DFT results

LaScTaNbO8 [P2], on the lattice of LaLuTaNbO8; r²SCAN; nearest-neighbor distance averaged over all atoms: 1.986 Å; mean bond length between the Sc site and its 8 nearest neighbours: 2.395 Å
Co4NiSi10 [R-3m, rhombohedral], under +1.5% shear between [1-100] and [0001]; r²SCAN; D(E) averaged from about 0.4 eV below to about 0.4 eV above E_F: 0.275 states/eV per atom; total energy per atom referenced to zero strain: 0.679 meV atom⁻¹; shear stress: 1.141 GPa
In4P2AsSb [R3m, rhombohedral]; GGA-PBE; ΔE_f: -0.17 eV/atom
Cu2GaAlO4 [P-3m1, trigonal], (0001)-plane biaxial strain: +1.2%; GW (G₀W₀@PBE); calculated smallest valence-to-conduction band gap at the same k-point: 3.062 eV